First-principles data

With r²SCAN, we obtain for Ti6SnPb (Pm-3) (1 + 1 superlattice) a ρ$_{calc}$ of 7.029 g/cm³, an average nearest-neighbor distance of 2.691 Å, an a-axis length of 5.252 Å, an average distance d$_{avg}$ from Sn to the 12 nearest atoms of 2.932 Å and an average distance d$_{avg}$ from Pb to the 12 nearest atoms of 2.940 Å.
Calculations on hexagonal YPt$_2$Ge (P6$_3$/mmc) with r²SCAN yield a ρ$_{calc}$ of 12.29 g/cm³, an average nearest-neighbor distance of 2.697 Å, an a-axis length of 4.342 Å, a lattice constant c of 9.126 Å and an average distance d$_{avg}$ from Ge to the 6 nearest atoms of 2.618 Å.
Calculations on triclinic InAl$_2$GaAsPSb$_2$ (P1) (2 + 2 superlattice) with HSE06 yield a ρ$_{calc}$ of 4.651 g/cm³, an average nearest-neighbor distance of 2.495 Å, an a-axis length of 5.950 Å, a unit-cell parameter b of 5.958 Å, a lattice constant c of 11.84 Å and an average distance d$_{avg}$ from P to the 4 nearest atoms of 2.443 Å.
Calculations on orthorhombic AlGaTe$_3$ (Pmm2) (2 + 2 superlattice) with HSE06 yield a ρ$_{calc}$ of 4.437 g/cm³, an average nearest-neighbor distance of 2.602 Å, an a-axis length of 7.746 Å, a unit-cell parameter b of 7.746 Å, a lattice constant c of 11.96 Å and an average distance d$_{avg}$ from Al to the 4 nearest atoms of 2.640 Å.
With r²SCAN, we obtain for tetragonal BaSrZn$_4$Bi$_4$ (P4/mmm) (1 + 1 superlattice) a ρ$_{calc}$ of 7.872 g/cm³, an average nearest-neighbor distance of 2.883 Å, an a-axis length of 5.059 Å, a lattice constant c of 10.90 Å, an average distance d$_{avg}$ from Ba to the 16 nearest atoms of 3.764 Å and an average distance d$_{avg}$ from Sr to the 16 nearest atoms of 3.729 Å.
With r²SCAN, we obtain for monoclinic CaAu$_2$Sn$_2$ (C2/m) a ρ$_{calc}$ of 9.126 g/cm³, an average nearest-neighbor distance of 2.838 Å, an a-axis length of 11.06 Å, a unit-cell parameter b of 4.540 Å, a lattice constant c of 5.201 Å and a β (conventional cell) of 110.7 deg.
Calculations on orthorhombic PdPbSe (Pca2$_1$) with r²SCAN yield a ρ$_{calc}$ of 9.690 g/cm³, an average nearest-neighbor distance of 2.627 Å, an a-axis length of 6.499 Å, a unit-cell parameter b of 6.344 Å, a lattice constant c of 6.527 Å and an average distance d$_{avg}$ from Se to the 4 nearest atoms of 2.643 Å.
Calculations on monoclinic TaNbSe$_2$S$_2$ (Pm) (2 + 2 superlattice) with r2SCAN+D3(BJ) yield a ρ$_{calc}$ of 6.562 g/cm³, an average nearest-neighbor distance of 2.502 Å, an a-axis length of 5.917 Å, a unit-cell parameter b of 3.428 Å, a lattice constant c of 24.91 Å and a β (conventional cell) of 96.55 deg.
Calculations on orthorhombic BAl$_2$PSb$_2$ (Imm2) with r²SCAN yield a ρ$_{calc}$ of 4.195 g/cm³, an average nearest-neighbor distance of 2.287 Å, an a-axis length of 3.908 Å, a unit-cell parameter b of 12.03 Å, a lattice constant c of 5.715 Å and an average distance d$_{avg}$ from B to the 4 nearest atoms of 2.248 Å.
With r²SCAN, we obtain for scheelite-type CaMoO$_4$ (I4$_1$/a) a ρ$_{calc}$ of 4.253 g/cm³, an average nearest-neighbor distance of 1.891 Å, an a-axis length of 5.236 Å, a lattice constant c of 11.39 Å and an average distance d$_{avg}$ from Mo to the 4 nearest atoms of 1.780 Å. In experiments on it, the density is 4.23 g/cm³ (powellite, specific gravity of mineral) and a = 5.226, c = 11.43 Å (scheelite, 298 K, X-ray diffraction).
With HSE06, we obtain for BeAlGaTe4 (P1) (2 + 2 superlattice) a ρ$_{calc}$ of 5.080 g/cm³, an average nearest-neighbor distance of 2.515 Å, an a-axis length of 7.191 Å, a unit-cell parameter b of 7.192 Å, a lattice constant c of 8.276 Å and an average distance d$_{avg}$ from Al to the 4 nearest atoms of 2.631 Å.
With r²SCAN, we obtain for orthorhombic Sc$_2$AgCu (Cmcm) a ρ$_{calc}$ of 5.846 g/cm³, an average nearest-neighbor distance of 2.844 Å, an a-axis length of 6.712 Å, a unit-cell parameter b of 9.454 Å, a lattice constant c of 4.679 Å and an average distance d$_{avg}$ from Cu to the 14 nearest atoms of 3.070 Å.
Calculations on HfTiO (P2/c) (2 + 2 superlattice) with r²SCAN yield a ρ$_{calc}$ of 9.761 g/cm³, an average nearest-neighbor distance of 2.197 Å, an a-axis length of 5.014 Å, a unit-cell parameter b of 6.158 Å, a lattice constant c of 5.341 Å and a β (conventional cell) of 90.24 deg.
Calculations on YS2 (Immm) with r²SCAN yield a ρ$_{calc}$ of 3.731 g/cm³, an average nearest-neighbor distance of 2.481 Å, an a-axis length of 3.948 Å, a unit-cell parameter b of 5.392 Å, a lattice constant c of 12.79 Å and an average distance from S to the nearest atom of 2.388 Å. In experiments on YS2 (phase not stated), the density is 4.35 g/cm³ (x-ray).
With HSE06, we obtain for Cu2AlInBr8 (C2) (1 + 1 superlattice) a ρ$_{calc}$ of 3.734 g/cm³, an average nearest-neighbor distance of 2.410 Å, an a-axis length of 8.667 Å, a unit-cell parameter b of 10.73 Å, a lattice constant c of 8.682 Å and a β (conventional cell) of 90.16 deg.
With r²SCAN, we obtain for Hf2Zr4Pt3Rh3 (Pmmm) (1 + 1 superlattice) a ρ$_{calc}$ of 12.13 g/cm³, an average nearest-neighbor distance of 2.732 Å, an a-axis length of 3.449 Å, a unit-cell parameter b of 4.275 Å, a lattice constant c of 15.01 Å and an average distance d$_{avg}$ from Rh to the 11 nearest atoms of 2.942 Å.
Calculations on monoclinic InBiV$_2$O$_8$ (P2/c) (2 + 2 superlattice) with r²SCAN yield a ρ$_{calc}$ of 6.470 g/cm³, an average nearest-neighbor distance of 1.826 Å, an a-axis length of 5.066 Å, a unit-cell parameter b of 11.24 Å, a lattice constant c of 4.990 Å and a β (conventional cell) of 90.56 deg.
With r²SCAN, we obtain for B2 RhGa a ρ$_{calc}$ of 10.56 g/cm³, an average nearest-neighbor distance of 2.602 Å, an a-axis length of 3.005 Å and an average distance d$_{avg}$ from Ga to the 8 nearest atoms of 2.602 Å. Experimentally, it has a = 3.006 Å (B2).
Calculations on orthorhombic Co$_8$NiPd (Pmmm) (1 + 1 superlattice) with PBEsol yield a ρ$_{calc}$ of 9.726 g/cm³, an average nearest-neighbor distance of 2.414 Å, an a-axis length of 2.500 Å, a unit-cell parameter b of 3.470 Å, a lattice constant c of 12.53 Å and an average distance d$_{avg}$ from Ni to the 12 nearest atoms of 2.470 Å.
Calculations on trigonal Hg$_5$ZnSe$_2$Te$_4$ (P3m1) with r²SCAN yield a ρ$_{calc}$ of 7.430 g/cm³, an average nearest-neighbor distance of 2.706 Å, an a-axis length of 4.506 Å, a lattice constant c of 22.08 Å and an average distance from Se to the nearest atom of 2.555 Å.
Calculations on monoclinic Mg$_2$Cd$_4$AlGa (C2/m) (2 + 2 superlattice) with PBEsol yield a ρ$_{calc}$ of 6.154 g/cm³ and a β (conventional cell) of 90.04 deg.
With r²SCAN, we obtain for orthorhombic Cu$_4$Ge$_2$Se$_3$S$_3$ (Pmm2) (1 + 1 superlattice) a ρ$_{calc}$ of 5.096 g/cm³, an average nearest-neighbor distance of 2.299 Å, an a-axis length of 3.868 Å, a unit-cell parameter b of 11.39 Å, a lattice constant c of 5.416 Å and an average distance d$_{avg}$ from S to the 4 nearest atoms of 2.288 Å.
With r²SCAN, we obtain for A15 W$_3$Si (Pm$\bar{3}$n) a ρ$_{calc}$ of 16.23 g/cm³, an average nearest-neighbor distance of 2.529 Å, an a-axis length of 4.913 Å and an average distance d$_{avg}$ from W to the 14 nearest atoms of 2.855 Å. Measurements on W3Si (Pm-3n) find a density of 16.2 g/cm³ (X-ray) and a = 4.91 Å (A15).
With r²SCAN, we obtain for hexagonal AgPtB (P$\bar{6}$m2) (2 + 2 superlattice) a ρ$_{calc}$ of 13.01 g/cm³, an average nearest-neighbor distance of 2.239 Å, an a-axis length of 2.982 Å, a lattice constant c of 10.40 Å, an average distance d$_{avg}$ from Pt to the 3 nearest atoms of 2.191 Å and an average distance d$_{avg}$ from Ag to the 3 nearest atoms of 2.287 Å.